Computed values

Task: estimate the r2SCAN+rVV10 result for a (201̄)-oriented Ba₇SrPd₃ surface in Cm (outermost layer 4 Ba, subsurface 3 Pd).
Answer: work function 2.5 eV

Task: estimate the r2SCAN+rVV10 with HSE06 band edges result for a F dopant on a Se site in 2H beta-GaSe.
Answer: (+1/0) thermodynamic transition level above the valence band edge 0.75 eV, (+1/0) thermodynamic transition level below the conduction band edge 1.13 eV, (0/-1) thermodynamic transition level above the valence band edge 0.83 eV and (0/-1) thermodynamic transition level below the conduction band edge 1.05 eV

Q: What does r2SCAN give for a (100)-oriented Sc₂FeGe₂ surface in C2/m (outermost layer Ge, subsurface Sc and Ge)?
A: The on-site magnetic moment μ of the outermost Fe atoms is 2.40 μB.

Q: What does r2SCAN+U+rVV10 give for VBr₂ in P3̄m1?
A: The exfoliation energy is 13.5 meV/Å², the exfoliation energy is 56 meV per atom, the ionization potential of the 2D sheet is 5.94 eV and the monolayer EA is 2.77 eV.

Task: estimate the r2SCAN result for a (010)-oriented LaSn₂ surface in Cmmm (outermost layer Sn, subsurface La).
Answer: change in distance of the outermost Sn atoms from the slab midplane on relaxation -0.80 Å

Task: estimate the r2SCAN+rVV10 result for a (010)-oriented C₁₀H₈CdCl₂N₂ surface in Pban (outermost layer 2 H, subsurface 2 H and Cl).
Answer: height of occupied surface states above the valence-band maximum (VBM) 0.32 eV and directionally averaged tensile surface stress -0.1 N/m

Task: estimate the r2SCAN with HSE06 band edges result for interstitial Cu in BiCu3S3 in P212121.
Answer: zero-phonon line for hole capture in charge state 0 1.23 eV, relaxation energy for hole capture in charge state 0 0.29 eV, average phonon energy for hole capture in charge state 0 10 meV, HR factor S, lower limit (h⁺ capture, charge state 0) 28.2, classical hole capture barrier (q = 0) 0.74 eV and peak emission energy E_em for hole capture at charge 0 (if radiative) 0.93 eV

Q: What does r2SCAN give for a (101)-oriented UPd₂Ge₂ surface in I4/mmm (outermost layer a half layer of U, subsurface Pd)?
A: The on-site magnetic moment μ of the outermost U atoms is 2.65 μB.

Task: estimate the DD-RSH-CAM result for a S vacancy in HgIn₄P₄S in R3m.
Answer: (+2/0) thermodynamic transition level above the valence band edge 0.62 eV and (+2/0) thermodynamic transition level below the conduction band edge 0.61 eV

Task: estimate the r2SCAN+rVV10 result for a neutral Y vacancy in Y₃NTe₃ in P2₁/c (Wyckoff position 4e at (0.34, 0.09, 0.8), Y-rich limit).
Answer: unrelaxed formation energy E_f 7.79 eV

Q: What does HSE06 give for a (100)-oriented Zn₂MnPd₂O₈ surface in C2/m (outermost layer Zn, subsurface 4 O, from the bulk band edges)?
A: The E_vac − E_CBM is 5.2 eV.

Task: estimate the r2SCAN+rVV10 result for Nb(S2)(P2S6) in Cmce.
Answer: overall nucleus-to-nucleus thickness of the 2D sheet 4.09 Å, basal spacing of the crystal 4.79 Å and shortest interatomic distance between layers 3.55 Å